organosilica glass (SiCOH) with Si:CH3 = 3:2 (model composition Si27C18O45H54), reaction Si-CH3 + HCl → Si-Cl + CH4 of one molecule with one Si-CH3 bond, representative scissile bond of 1.85 Å, attacked Si center bearing 3 O and 1 C, departing C bearing 3 H and 1 Si, angled 108°, 112° and 113° from that bond / r2SCAN+rVV10 (remark: this method missed its lab check on reaction energies; the glass is a bond-switching model) / ΔrG at 25 °C and gas partial pressures of 1 bar each, with the by-product released as a gas: -0.97 eV / ΔrG at 400 °C and gas partial pressures of 1 bar each, with the by-product released as a gas: -0.91 eV / ΔrG at 900 °C and gas partial pressures of 1 bar each, with the by-product released as a gas: -0.79 eV
BPSG oxide with atomic ratios B/Si = 3/14 and P/Si = 2/14 (simulation cell Si28B6P4O75), reaction P-O + HF → P-F + H-O of one molecule with one P-O bond, at one 1.57 Å bond picked for a low transition state and for a low product, with the attacked P bonded to 4 O, and the leaving O to 1 P and 1 Si at an angle of 151° to the bond / r2SCAN+rVV10 (remark: this method missed its lab check on reaction energies; the glass is a bond-switching model) / ΔG_rxn (25 °C, each gas at 1 bar): -0.25 eV / ΔG_rxn (400 °C, each gas at 1 bar): 0.32 eV / ΔG_rxn (900 °C, each gas at 1 bar): 1.04 eV
a-SiBCN containing 8 at.% H (Si28B24N54C8H10 cell), reaction B-N + H2 → B-H + H-N of one molecule with one B-N bond, at one 1.4 Å bond picked as typical, with the attacked B bonded to 2 N and 1 C, and the leaving N to 1 H, 1 B and 1 Si at angles of 120° and 123° to the bond / r2SCAN+rVV10 (remark: this method missed its lab check on reaction energies; the glass is a bond-switching model; this glass's gap and easiest reactions may be those of defects; the attacked bond doesn't fully break) / ΔG_rxn (25 °C, each gas at 1 bar): 1.24 eV / ΔG_rxn (400 °C, each gas at 1 bar): 1.74 eV / ΔG_rxn (900 °C, each gas at 1 bar): 2.43 eV
organosilicate glass (SiCOH) with CH2 as a quarter of its bridges (modelled as Si32C16O48H32), reaction Si-O + NH3 → Si-NH2 + H-O of one molecule with one Si-O bond, at one 1.62 Å bond picked as typical, with the attacked Si bonded to 4 O, and the leaving O to 2 Si at an angle of 144° to the bond / r2SCAN+rVV10 (remark: this method missed its lab check on reaction energies; the glass is a bond-switching model) / ΔG_rxn (25 °C, each gas at 1 bar): 1.67 eV / ΔG_rxn (400 °C, each gas at 1 bar): 2.27 eV / ΔG_rxn (900 °C, each gas at 1 bar): 3.02 eV